Calculated properties

crystal & space group & theory & result & expt. \\
\hline
Ni$_{4}$Cu$_{5}$ & I4/mmm & r²SCAN+rVV10 & crystal density 9.40 g/cm3; E$_{hull}$ (compound itself excluded from the hull) 45 meV/atom; atomisation energy per atom 4.43 eV/atom; electronic DOS g(E$_{F}$) 0.59 per eV per atom & - \\
MnFe$_{15}$P$_{64}$ & C2 & DFT (r2SCAN) & crystal density 4.23 g/cm3; E$_{hull}$ (compound itself excluded from the hull) 32 meV/atom; atomisation energy per atom 3.94 eV/atom & - \\
Ac$_{3}$InS$_{6}$ & Cmc2$_{1}$ & r²SCAN+rVV10 & crystal density 5.63 g/cm3; E$_{hull}$ (compound itself excluded from the hull) 17 meV/atom; atomisation energy per atom 5.38 eV/atom & - \\
Ba$_{3}$Nb$_{2}$O$_{7}$ & I4/mmm & hybrid DFT (HSE06) & crystal density 6.57 g/cm3; E$_{hull}$ (compound itself excluded from the hull) 33 meV/atom & - \\
RbK3(TeO3)2 & P3 & r²SCAN+rVV10 & crystal density 3.82 g/cm3; atomisation energy per atom 3.81 eV/atom & - \\
PtAg$_{6}$ & R$\bar{3}$m & DFT (r2SCAN) & crystal density 11.74 g/cm3; atomisation energy per atom 3.25 eV/atom; electronic DOS g(E$_{F}$) 0.25 per eV per atom & - \\
Nb$_{20}$Ge$_{14}$C & P31m & DFT (r2SCAN) & crystal density 8.40 g/cm3; atomisation energy per atom 5.96 eV/atom; electronic DOS g(E$_{F}$) 0.428 per eV per atom & - \\
Cs2AgHg2Br8 & C2/m & r²SCAN+rVV10 & crystal density 5.38 g/cm3; E$_{hull}$ (compound itself excluded from the hull) 17 meV/atom; atomisation energy per atom 2.36 eV/atom & - \\
AlHf3N2 & P63/mmc & DFT (r2SCAN) & crystal density 11.47 g/cm3; atomisation energy per atom 6.79 eV/atom; electronic DOS g(E$_{F}$) 0.283 per eV per atom & - \\
LuRhO$_{3}$ perovskite & - & DFT (r2SCAN) & crystal density 9.79 g/cm3; E$_{hull}$ (compound itself excluded from the hull) -32 meV/atom; atomisation energy per atom 6.07 eV/atom & - \\
Lu3Ir & Pnma & r²SCAN+rVV10 & crystal density 12.34 g/cm3; E$_{hull}$ (compound itself excluded from the hull) -7 meV/atom; atomisation energy per atom 5.99 eV/atom; electronic DOS g(E$_{F}$) 0.65 per eV per atom & - \\
In$_{2}$Te$_{5}$O$_{13}$ & P$\bar{1}$ & r²SCAN+rVV10 & crystal density 6.22 g/cm3; E$_{hull}$ (compound itself excluded from the hull) 10 meV/atom; atomisation energy per atom 4.08 eV/atom & - \\
Ni$_{6}$CuAl & P4/mmm & DFT (r2SCAN) & crystal density 8.49 g/cm3; E$_{hull}$ (compound itself excluded from the hull) 38 meV/atom; atomisation energy per atom 4.58 eV/atom; electronic DOS g(E$_{F}$) 0.67 per eV per atom & - \\
double perovskite Ba$_{2}$NiMoO$_{6}$ & - & DFT (r2SCAN) & crystal density 6.69 g/cm3; E$_{hull}$ (compound itself excluded from the hull) -24 meV/atom; atomisation energy per atom 5.66 eV/atom & - \\
lithium niobate-type ZnGeO$_{3}$ & - & r²SCAN+rVV10 & crystal density 6.57 g/cm3; E$_{hull}$ (compound itself excluded from the hull) 72 meV/atom; atomisation energy per atom 4.62 eV/atom & - \\
Hf$_{5}$Si$_{3}$ & P6$_{3}$/mcm & r²SCAN+rVV10 & crystal density 11.15 g/cm3; E$_{hull}$ (compound itself excluded from the hull) 38 meV/atom; atomisation energy per atom 6.83 eV/atom; electronic DOS g(E$_{F}$) 0.36 per eV per atom & density 10.8 g/cm³ (D8_8 hexagonal, calculated from lattice constants) \\
Hg12Cd11BO24 & C2/m & DFT (r2SCAN) & crystal density 9.16 g/cm3; E$_{hull}$ (compound itself excluded from the hull) 122 meV/atom; atomisation energy per atom 2.72 eV/atom; electronic DOS g(E$_{F}$) 0.05 per eV per atom & - \\
Mn7Sb10O18I8 & P-1 & r²SCAN+U+rVV10 & crystal density 5.24 g/cm3; E$_{hull}$ (compound itself excluded from the hull) 1 meV/atom & - \\
FeV$_{2}$O$_{6}$ & C2/m & r²SCAN+U & crystal density 4.13 g/cm3 & - \\
chalcopyrite CdSnP$_{2}$ & - & r²SCAN+rVV10 & crystal density 4.82 g/cm3; E$_{hull}$ (compound itself excluded from the hull) -31 meV/atom; atomisation energy per atom 3.14 eV/atom & density 4.853 g/cm³ (chalcopyrite, X-ray) \\
Ca$_{13}$Rh$_{2}$ & P$\bar{1}$ & r²SCAN+rVV10 & crystal density 2.15 g/cm3; E$_{hull}$ (compound itself excluded from the hull) 12 meV/atom; atomisation energy per atom 2.85 eV/atom; electronic DOS g(E$_{F}$) 0.87 per eV per atom & - \\
ScZr$_{3}$CON$_{2}$ & P4/mmm & DFT (r2SCAN) & crystal density 6.43 g/cm3; E$_{hull}$ (compound itself excluded from the hull) 158 meV/atom; atomisation energy per atom 7.09 eV/atom; electronic DOS g(E$_{F}$) 0.27 per eV per atom & - \\
Ba$_{9}$Y$_{2}$Si$_{6}$O$_{24}$ & R$\bar{3}$ & r²SCAN+rVV10 & crystal density 5.13 g/cm3; E$_{hull}$ (compound itself excluded from the hull) 9 meV/atom; atomisation energy per atom 6.46 eV/atom & - \\
ordered K$_{0.5}$Na$_{0.5}$Cl & R$\bar{3}$m & DFT (r2SCAN) & crystal density 2.09 g/cm3; E$_{hull}$ (compound itself excluded from the hull) 19 meV/atom; atomisation energy per atom 3.28 eV/atom & K0.5Na0.5Cl (alloy, Fm-3m): density 2.0538 g/cm³ (X-ray density from lattice constant) \\